formula; symmetry; theory; formation energy from the elements [eV/atom]
Pt6TeSe7; Cm; rVV10; -0.3